| compound | space group | case | method | remark | result |
|---|---|---|---|---|---|
| zircon-type yttrium orthovanadate | - | Ni-on-vanadium substitution, 1-in-8 replacement | BEEF-vdW | - | total spin moment per cell 1 μ_B; largest atomic spin magnetic moment 0.518 μ_B |
| Sc4SiTe3 | I4/mmm | - | MACE-MPA-0 (machine-learned potential) | - | G_Hill 39.10 GPa; Young's modulus (Voigt–Reuss–Hill average) 97.09 GPa; elastic constant C11 152.8 GPa; elastic constant C12 20.38 GPa; elastic constant C13 22.60 GPa; elastic constant C33 127.9 GPa |
| SrCuSF | No. 129 | - | PET-MAD-S 1.6 (machine-learned potential) | - | formation enthalpy -2.34 eV per atom |
| Cd2STe | No. 122 | neutral Cd self-interstitial, supercell size: 40 atoms, reference: pure elements | GGA-PBEsol | - | E_form 2.00 eV |
| CaNiAgGe | P4/nmm | Ga substituting for Ge, 1 in 8 | r²SCAN+SOC | doubtful: it includes the strain energy of another functional's geometry | ΔE_sub 0.32 eV |
| Sr2RuFeO6 | No. 12 | neutral Sr vacancy, 40 atoms/cell | M08-SO | - | calculated largest energy gap near the Fermi level 1.200 eV; calculated energy of the lowest unoccupied state relative to the highest occupied state 0.000 eV; total spin moment per cell 30 μ_B; largest atomic spin magnetic moment 4.341 μ_B |
| Mg2SeI2 | - | neutral Mg vacancy in a sheet, 35 atoms/cell | TASK | - | electron work function 6.65 eV |
| Ta8Nb3 | No. 12 | - | PET-OMat-S (machine-learned potential) | - | volume 18.3 Å³/atom |
| Sc5TeSe5 | No. 2 | neutral Se vacancy (site 1 of 3), 33 atoms/cell | AM05 | - | density of states N(E) averaged over approximately E_F ± 0.4 eV 0.593 states/eV per atom |
| ScAl2(11-20) surface | No. 191 | 13.4 Å thick layer | HSE | - | density of states N(E) averaged over approximately E_F ± 0.2 eV 0.365 states/eV per atom |
| Co6BGe2 | P-62m | neutral Co-on-Ge antisite, 27-atom cell | r²SCAN | - | average nearest-neighbor outward relaxation at the defect site -0.026 Å; maximum change in position of a host atom 0.218 Å |
| AuSnAs | No. 5 | - | optB88-vdW | - | G_Hill 23.29 GPa; Young's modulus (Voigt–Reuss–Hill average) 60.02 GPa; Voigt-Reuss-Hill Poisson ratio ν_VRH 0.288; polycrystalline longitudinal elastic wave velocity v_l 3.088 km s⁻¹; v_t (polycrystal) 1.684 km s⁻¹; Debye temperature from elastic constants 188.0 K |
| Y4Cu2ZnGa | R-3m | Pb substituting for Ga, 1 in 4 | r²SCAN+SOC | doubtful: it includes the strain energy of another functional's geometry | ΔE_sub 0.06 eV |
| Mg3Ag3Zn2 | No. 71 | - | r²SCAN | - | density of states N(E) averaged over approximately E_F ± 0.2 eV 0.210 states/eV per atom |
| D022 WNi3(100) surface | - | 7.1 Å thick layer | HISS+SOC | - | density of states N(E) averaged over approximately E_F ± 0.2 eV 0.404 states/eV per atom |
| LaYAgAl(110) surface | No. 99 | 5.0 Å thick layer | rev-vdW-DF2 | - | density of states N(E) averaged over approximately E_F ± 0.2 eV 1.251 states/eV per atom |
| molybdenum iron boride (Mo2FeB2) | No. 127 | C-on-B substitution, 1-in-12 replacement | HSE | - | density of states N(E) averaged over approximately E_F ± 0.4 eV 0.383 states/eV per atom; spin polarization P close to the Fermi level 21.01 %; total spin moment per cell 17.99 μ_B; largest atomic spin magnetic moment 2.872 μ_B |
| Ti2NbRu6Al3 | No. 12 | neutral Ti-on-Ru antisite defect (next to 4 Al, 1 Nb and 3 Ti), 24 atoms/cell | r²SCAN | - | average nearest-neighbor outward relaxation at the defect site 0.093 Å; maximum change in position of a host atom 0.130 Å |
| Pd2InS3 | No. 164 | C-on-S substitution, 1-in-18 replacement | r²SCAN | - | ΔE_sub 3.52 eV |
| YRhAuAg | No. 47 | - | r²SCAN | - | cell length a 4.006 Å; unit cell dimension b 4.103 Å; c-axis lattice parameter 4.416 Å |
| La2CrNiO6 | No. 148 | - | GGA-PBEsol | - | formation enthalpy -2.59 eV per atom |
| Cu3Au-type Pd3Sn(311) surface | - | 4.8 Å thick layer | GGA-PBEsol | - | surface energy 1.61 J m⁻² |
| Y2Rh3Ge | No. 166 | La-on-Y substitution, 1-in-8 replacement | r²SCAN | - | cell length a 5.591 Å; c-axis lattice parameter 11.85 Å; doped-site bond distance d_avg, averaged over the 16 nearest neighbours 3.202 Å; relative change in volume per atom 0.946 % |
| Ge4SeTe3 | No. 8 | P-on-Se substitution, 1-in-4 replacement | HSE | - | calculated largest energy gap near the Fermi level 0.461 eV; calculated energy of the lowest unoccupied state relative to the highest occupied state 0.000 eV |